DFT results

Within PBEsol, orthorhombic CrY3C3 (Cmcm) is found to have a K_0 of 125 GPa. a film of cubic Li2S (111) on cubic spinel ZnAl2S4 (111) was studied in r2SCAN+rVV10, where its work of separation (WoS) equals 1.14 J/m^2, its minimum interfacial distance equals 2.17 Å and its interfacial dipole energy equals -0.996 eV. a film of B2 TmTl (110) on monoclinic HfS3 (001) was studied in r2SCAN+rVV10 (remark: this method failed a lab check: work of separation), where its work of separation (WoS) equals 1.84 J/m^2. Er3Si5 on Si(001), with segregated Se was studied in r2SCAN with HSE06 band edges (remark: this method failed a lab check: a barrier's change on adding atoms; 4f levels left out), where its n-type Schottky barrier equals 0.223 eV and its p-type Schottky barrier equals 0.896 eV. I-4 ZnAl2Se4(100) on Fdd2 TiP2S6(100) was studied in r2SCAN+rVV10, where its work of separation (WoS) equals 0.341 J/m^2, its minimum interfacial distance equals 2.30 Å and its interfacial dipole energy equals 0.369 eV. a film of orthorhombic perovskite YScO3 (001) on cubic ZnSe (110) was studied in r2SCAN+rVV10, where its work of separation (WoS) equals 1.30 J/m^2, its minimum interfacial distance equals 1.95 Å and its interfacial dipole energy equals -0.794 eV. a film of CuAu-I-type MnPt (110) on orthorhombic V2MoO8 (010) was studied in r2SCAN+rVV10, where its minimum interfacial distance equals 1.95 Å and its interfacial dipole energy equals -1.44 eV. a film of cubic TiRu (111) on rhombohedral Bi2Se3 (0001) was studied in r2SCAN+rVV10 (remark: this method failed a lab check: work of separation), where its work of separation (WoS) equals 2.13 J/m^2. 1L-InSe/1L-BiITe was studied in r2SCAN+rVV10, where its binding energy per unit area equals 11.4 meV Å⁻², its vdW gap width equals 3.59 Å and its interface dipole potential step equals 0.0299 eV. a face-centered cubic Al (110) contact to orthorhombic Ba2ZnAs2 (010) was studied in r2SCAN+rVV10 with HSE06 band edges (remark: this method failed a lab check: a barrier's change between two metals on one substrate), where its n-type Schottky barrier equals 0.188 eV and its p-type Schottky barrier equals 0.929 eV. a film of tetragonal Ta4N5 (100) on fcc Cu (111), fit 3 was studied in r2SCAN+rVV10, where its work of separation (WoS) equals 2.32 J/m^2, its minimum interfacial distance equals 1.93 Å and its work function difference (film minus the substrate) equals -1.57 eV. Au in contact with InP (001) was studied in r2SCAN, where its interfacial energy equals 0.418 J/m^2.